First-principles data

Task: estimate the rev-vdW-DF2 result for the reaction Mo(CH2CHCH2)Cp(CO)2* → Mo(cyclo[CCHCHCHCH])(CH2CHCH2)(CO)2* + H* on Mo(321) (remark: this method missed its lab check; a lower path, on which other bonds change too, may exist; the barrier may be far too high, as the path may not begin at the reactant's lowest pose).
Answer: E<sub>a</sub> from the adsorbed reactant 2.18 eV and apparent activation barrier, referenced to the gas-phase reactant -3.50 eV